Computed values

HSE06 run on neptunium triiodide (NpI3), 2D form finished: ionization energy = 5.85 eV
LDA run on PbFI, 2D form, +2% uniaxial strain in its plane, at right angles to a shortest lattice vector finished: ionization energy = 6.67 eV
TPSS run on Ge2Bi2Se5, sheet, -0.5% biaxial strain in its plane finished: ionization energy = 5.58 eV
HSE03 run on Hf2SSe3, 2D form finished: ionization energy = 6.12 eV
HSE06 run on chromium(III) oxychloride (CrOCl), 2D form, +1% uniaxial strain in its plane, at right angles to a shortest lattice vector, other dimensions held finished: ionization energy = 7.74 eV
r2SCAN run on As4S3Te3, 2D form (remark: doubtful) finished: ionization energy = 6.04 eV
PBEsol run on copper(II) chloride (CuCl2), 2D form, +1.2% uniaxial strain in its plane, at right angles to a shortest lattice vector finished: ionization energy = 6.41 eV
HSE06 run on Pb2SeTe, 2D form finished: ionization energy = 4.63 eV